First-principles data

compound & space group & case & functional & remark & result & expt. \\
\hline
MoN & P63/mmc & neutral Mo vacancy (V_Mo) (site 1 of 2), -1% biaxial (0001) strain, 32-atom supercell, Mo-rich conditions & DFT-PBE & - & ΔEf 0.89 eV & - \\
Pb2Pd(100) slab & I4/mcm & 10.5 Å thick film & DFT (LDA) & doubtful: it includes the strain energy of another functional's geometry & surface energy per unit area 0.74 J m-2 & - \\
SnGeO4 & P-421m & Ag incorporated on the Sn sublattice (Ag_Sn), site fraction 1/4 & WC & doubtful & net spin magnetisation per cell 0.500 Bohr magnetons; largest on-site spin moment 0.169 Bohr magnetons & - \\
LaSi2TaO8 & I-4m2 & - & HSE06@PBE & - & computed largest energy gap near the Fermi level 4.899 eV; computed HOMO-LUMO gap 4.899 eV & - \\
Ni8GeSi7 & Pm & - & PET-OMat-S (machine-learned potential) & - & cell volume per atom 12.3 Å³/atom & - \\
Hf2CH(10-10) slab & R-3m & 3.8 Å thick film & DFT-PBEsol & - & geometric slab thickness excluding atomic radii 3.602 Å; minimum distance between any two atoms 1.925 Å & - \\
FeTe & Cmme & Ga incorporated on the Fe sublattice (Ga_Fe), 1-in-16 doping, with -2.4% equibiaxial strain parallel to (001) & rev-vdW-DF2 & - & near-Fermi-level density of states (DOS, window half-width ≈ 0.4 eV) 0.860 states/eV per atom; near-EF spin polarization -1.94 %; net spin magnetisation per cell 1.577 Bohr magnetons; largest on-site spin moment 1.986 Bohr magnetons & - \\
Pt7NiGeSi7 & Pm & - & DFT (r2SCAN) & - & near-Fermi-level density of states (DOS, window half-width ≈ 0.4 eV) 0.242 states/eV per atom; energy of mixing ΔE_mix (reference states: Ni8GeSi7 and Pt8GeSi7, both in space group Pm) 1.900 meV per atom & - \\
NiPdSi2 & Pmn21 & - & DFT-PBEsol & - & bulk modulus B 176 GPa & - \\
Mo4Se5S3 & P1 & neutral antisite Se on the S sublattice (Se_S) (site 1 of 3), supercell of 24 atoms & rVV10 & - & computed largest energy gap near the Fermi level 0.761 eV; computed HOMO-LUMO gap 0.761 eV & - \\
BaK & Pm-3m & - & PET-MAD-S 1.6 (machine-learned potential) & - & ΔE_mix vs. Im-3m K and Im-3m Ba 131.7 meV per atom & - \\
stishovite (SiO2) & - & (101) facet, 9.0 Å thick film & DFT-PBEsol & - & VBM depth below vacuum 7.04 eV & SiO2 (amorphous): ionisation energy = 9.4 eV \\
GaAlB2N4 & Amm2 & - & DFT-PBEsol & - & static dielectric constant ε0 10.4 & - \\
ZrSSe & P3m1 & atomically thin sheet, 1 layer thick & PBE+D3(BJ) & - & cleaving energy 0.43 J m-2 & - \\
D023 ZrAl3 & I4/mmm & neutral Al-on-Zr antisite, 40-atom cell, Al-rich & PET-OMAD-S (machine-learned potential) & - & ΔEf 0.53 eV & - \\
In2MgSb(010) slab & Cm & 10.3 Å thick film & PBE+D3 & - & work function Φ 4.11 eV & - \\
Ni3Mn & - & (111) thin film, ~8 Å thick, outermost Ni replaced by Pd & DFT-PBE & - & magnetic moment per atom 1.17 Bohr magnetons per atom & - \\
B2 TiZn & Pm-3m & neutral Ti vacancy, 32-atom cell & DFT-PBEsol & - & computed HOMO-LUMO gap 0.000 eV & - \\
Zr3HfSr4O12 & P4/m & - & DFT (LDA) & doubtful: it includes the strain energy of another functional's geometry & energy of mixing ΔE_mix (reference states: SrHfO3 and SrZrO3, both in space group I4/mcm) -0.042 meV per atom & - \\
In2GaAlN4 & R3m & - & DFT-PBEsol & - & a 3.323 Å; unit-cell edge length c 32.92 Å; volumetric mass density 6.052 g/cm^3; average distance from each atom to its closest neighbor 1.987 Å; minimum distance between any two atoms 1.885 Å & - \\
Si2CN4 & Aea2 & - & HSE06@PBE & - & computed band gap Eg 5.75 eV & - \\
WSSe & P-3m1 & sheet, 1 layer & HSE06@PBE & doubtful & E_vac − E_CBM 2.90 eV & - \\
Tl2ZnICl3 & P21 & - & DFT-PBE & - & cell volume per atom 35.2 Å³/atom & - \\
HgZnSSe(11-20) slab & R3m & 8.1 Å thick film & PBE0@PBE & - & computed minimum direct energy gap 2.817 eV & - \\